DFT results

r2SCAN meta-GGA predicts that the (10-12) twin boundary in WC-type WC has a shortest C-C distance of 1.48 Å, a shortest C-W distance of 2.01 Å and a shortest W-W distance of 2.81 Å.